Simulation summary

When CaPO₃F·2H₂O [P1̄, No. 2] is calculated with r²SCAN+rVV10 shifted to the HSE06 gap, the long-wavelength index of refraction is 1.53, the electronic contribution to the dielectric constant is 2.35, the refractive index at a wavelength of 589 nm is 1.54, the long-wavelength refractive-index anisotropy is 0.028, the double refraction for 589 nm light is 0.030 and the Abbe's number is 85. We ran r²SCAN+rVV10 on SrBi₂Cu₂O₄Se₂ [I4/mmm, No. 139] and found that its Fermi-level density of states g(EF) in the presence of SOC is 0.54 per eV per atom. When Y₅In₂O₂ [Imma, No. 74] is calculated with r2SCAN, the elastic constant C11 is 143 GPa, the elastic constant C12 is 44.5 GPa, the elastic constant C13 is 40.0 GPa, the elastic constant C22 is 113 GPa, the elastic constant C23 is 62.4 GPa and the elastic constant C33 is 119 GPa. When BaRhIn₄ [Pmma, No. 51] is calculated with r2SCAN, the E_form is -0.54 eV per atom. We ran HSE06 on Na₄P₂Se₆ [Cmce, No. 64] and found that its calculated minimum direct band gap is 3.00 eV and its calculated energy gap including spin-orbit interaction is 2.89 eV. When LaRuSi [P4/nmm, No. 129] is calculated with r2SCAN, the R at λ = 450 nm is 41 %, the R at λ = 550 nm is 48 %, the R at λ = 633 nm is 45 % and the R at λ = 650 nm is 44 %. We ran r2SCAN on Ba₂Au₃Zn₄Al [P4̄m2, No. 115] and found that its Bader partial charge averaged over Ba sites is 1.30 e, its Bader partial charge averaged over Au sites is -1.04 e, its Bader partial charge averaged over Zn sites is 0.01 e and its Bader partial charge averaged over Al sites is 0.49 e. We ran r2SCAN on Hf₅N₄ [R3̄m, No. 166] and found that its R at λ = 450 nm is 60 %, its R at λ = 550 nm is 68 %, its R at λ = 633 nm is 73 % and its R at λ = 650 nm is 73 %. When LaMg₉Rh₂ [I4₁/amd, No. 141] is calculated with r2SCAN, the Mg–Rh nearest-neighbor distance is 2.75 Å, the shortest Mg–Mg distance is 2.83 Å and the La–Mg nearest-neighbor distance is 3.63 Å. We ran r2SCAN on YMgRhIr [F4̄3m, No. 216] and found that its E_form is -0.64 eV per atom. When CsTl₂SrCl₅ [Immm, No. 71] is calculated with r²SCAN + spin-orbit coupling, the VB spin splitting is 0.00 meV, the spin-splitting parameter α of the valence band is 0.00 eV Å, the energy separation of the spin-split conduction bands is 0.00 meV and the conduction-band spin-splitting coefficient α is 0.00 eV Å. We ran r²SCAN+rVV10 on RbTl₄I₅ [Immm, No. 71] and found that its electron DOS mass mde is 1.1 mₑ, its effective density of states at the conduction band edge at room temperature is 3e+19 cm^-3, its energy separation between the two lowest conduction bands is 0.12 eV, its hole effective mass is 0.71 mₑ, its hole density-of-states effective mass is 1.5 mₑ and its effective density of states in the valence band at room temperature is 4.4e+19 cm^-3. When Sn₄P₃ [R3̄m, No. 166] is calculated with r2SCAN, the number of electrons in occupied 5s states per Sn atom is 1.6, the band center ε_5s − EF of occupied Sn states is -6.58 eV, the number of electrons in occupied 5p states per Sn atom is 2.1, the number of electrons in occupied 3p states per P atom is 3.7 and the band center ε_3p − EF of occupied P states is -3.53 eV. We ran r²SCAN+rVV10 on BaAl₂Se₄ [P4/nbm, No. 125] and found that its electron effective mass is 0.44 mₑ. We ran r2SCAN on Sr2Zn4GaAl3 [P-4m2] and found that its abs(CQ) for Ga is 14.9 MHz and its highest zero-field quadrupole resonance frequency of the Ga nuclei is 7.45 MHz. When Tl₃BaMn₂F₉ [P3̄m1, No. 164] is calculated with r²SCAN+U, the net spin moment is 0.00 Bohr magnetons per atom. When K₄Ag₃Cl₁₀ [I4/mmm, No. 139] is calculated with r²SCAN+rVV10, the volume-normalized absorption cross section of a small nanosphere in water (400–700 nm) is 12 μm²/μm³ and the volume-normalized absorption cross section of a small nanosphere in water (700–1350 nm) is 42 μm²/μm³. When BaZn₅ [Cmcm, No. 63] is calculated with r2SCAN, the E_form is -0.26 eV per atom. We ran r2SCAN on Y₅Au₄Zn [P4/mmm, No. 123] and found that its number of electrons in occupied 4d states per Y atom is 2.2, its band center ε_4d − EF of occupied Y states is -2.44 eV, its number of electrons in occupied 5d states per Au atom is 9.6, its band center ε_5d − EF of occupied Au states is -5.07 eV, its number of electrons in occupied 3d states per Zn atom is 9.9 and its band center ε_3d − EF of occupied Zn states is -7.25 eV. We ran r²SCAN+rVV10 on Te₂O₃F₂ [P1̄, No. 2] and found that its Te–O nearest-neighbor distance is 1.89 Å and its Te–F nearest-neighbor distance is 1.94 Å. We ran r2SCAN on SrPt₂In₂ [P2₁/m, No. 11] and found that its bulk resistivity times mean free path along the axis where the product is largest is 31.8 ×10⁻¹⁶ Ω m². When Y2AuSn [P21/m] is calculated with r2SCAN, the G-modulus is 36.4 GPa, the modulus of elasticity in tension is 94.4 GPa, the Poisson ratio is 0.30, the calculated density is 7.87 g cm⁻³, the bulk modulus B is 77.0 GPa and the universal anisotropy factor AU is 1.0. We ran r2SCAN on Pd8SnAs2 [C2/m] and found that its number of electrons in occupied 4s states per As atom is 1.6, its band center ε_4s − EF of occupied As states is -12.43 eV, its number of electrons in occupied 4p states per As atom is 3.4 and its band center ε_4p − EF of occupied As states is -5.09 eV. We ran r²SCAN shifted to the HSE06 gap on HgGaF₆ [P1̄, No. 2] and found that its long-wavelength index of refraction is 1.90, its electronic contribution to the dielectric constant is 3.60, its refractive index at a wavelength of 589 nm is 2.18, its long-wavelength refractive-index anisotropy is 0.526, its double refraction for 589 nm light is 1.123 and its photon energy hν at the 1 per micron onset of direct absorption is 1.90 eV. We ran r²SCAN+U shifted to the HSE06 gap on Cs2BaCo2O6 [C2/m] and found that its long-wavelength index of refraction is 1.87, its electronic contribution to the dielectric constant is 3.50, its refractive index at a wavelength of 589 nm is 1.98, its long-wavelength refractive-index anisotropy is 0.443, its double refraction for 589 nm light is 0.598 and its photon energy hν at the 1 per micron onset of direct absorption is 2.47 eV. We ran r2SCAN on BaNi [Cmcm] and found that its Ba 5d projected DOS at the Fermi level (states/eV per Ba atom) is 0.35 and its Ni 3d projected DOS at the Fermi level (states/eV per Ni atom) is 0.43. We ran r2SCAN on ScZrP [P6̄2m, No. 189] and found that its E_form is -1.19 eV per atom. When Np-237 Moessbauer spectrometry of NpPuO₄ [R3̄m, No. 166] is calculated with r2SCAN, the δ(Np) relative to NpAl₂ is -6 mm/s. We ran r2SCAN on LaPtAl₂ [Cmcm, No. 63] and found that its calculated electronic band gap is 0.00 eV. We ran HSE06 on LiMgF₃ [R3c, No. 161] and found that its calculated minimum direct band gap is 10.13 eV and its calculated energy gap including spin-orbit interaction is 10.12 eV. When BaCaRu₂Ge₂ [P4mm, No. 99] is calculated with r2SCAN, the density of electronic states at εF is 0.43 per eV per atom. When V₅MoRh₂ [Amm2, No. 38] is calculated with r2SCAN, the elastic constant C44 is 79.9 GPa, the elastic constant C55 is 111 GPa and the elastic constant C66 is 79.9 GPa.